{"formula": "SnGaCaH", "sg": "#156", "xc": "r2SCAN with spin-orbit coupling", "band gap calculated with r2SCAN including spin-orbit coupling [eV]": 0.34, "topologically nontrivial band gap (r2SCAN) [eV]": 0.00}
{"formula": "Sb2SeI", "sg": "#166", "xc": "r2SCAN with spin-orbit coupling", "band gap calculated with r2SCAN including spin-orbit coupling [eV]": 0.28, "topologically nontrivial band gap (r2SCAN) [eV]": 0.28}
{"formula": "Pb2BaAs2", "sg": "#166", "xc": "r2SCAN with spin-orbit coupling", "band gap calculated with r2SCAN including spin-orbit coupling [eV]": 0.15, "topologically nontrivial band gap (r2SCAN) [eV]": 0.15}
{"formula": "chalcopyrite CdSnAs2", "sg": "I-42d", "xc": "r2SCAN with spin-orbit coupling", "band gap calculated with r2SCAN including spin-orbit coupling [eV]": 0.00, "topologically nontrivial band gap (r2SCAN) [eV]": 0.00}
{"formula": "TlLi7Se2", "sg": "#139", "xc": "r2SCAN with spin-orbit coupling", "band gap calculated with r2SCAN including spin-orbit coupling [eV]": 0.00}
{"formula": "SbCOI3", "sg": "#99", "xc": "r2SCAN with spin-orbit coupling", "band gap calculated with r2SCAN including spin-orbit coupling [eV]": 0.00, "topologically nontrivial band gap (r2SCAN) [eV]": 0.00}
{"formula": "BiPoBr", "sg": "R-3m", "xc": "r2SCAN with spin-orbit coupling", "band gap calculated with r2SCAN including spin-orbit coupling [eV]": 0.00}
{"formula": "SbAs", "sg": "#160", "xc": "r2SCAN with spin-orbit coupling", "band gap calculated with r2SCAN including spin-orbit coupling [eV]": 0.00, "topologically nontrivial band gap (r2SCAN) [eV]": 0.00}
{"formula": "HgPtO2", "sg": "C2/m", "xc": "r2SCAN with spin-orbit coupling", "band gap calculated with r2SCAN including spin-orbit coupling [eV]": 0.82, "topologically nontrivial band gap (r2SCAN) [eV]": 0.00}
{"formula": "BiAgCa", "sg": "#62", "xc": "r2SCAN with spin-orbit coupling", "band gap calculated with r2SCAN including spin-orbit coupling [eV]": 0.10}
{"formula": "GaSiTe", "sg": "#166", "xc": "r2SCAN with spin-orbit coupling", "band gap calculated with r2SCAN including spin-orbit coupling [eV]": 0.74, "topologically nontrivial band gap (r2SCAN) [eV]": 0.00}
{"formula": "PbNa", "sg": "#166", "xc": "r2SCAN with spin-orbit coupling", "band gap calculated with r2SCAN including spin-orbit coupling [eV]": 0.00}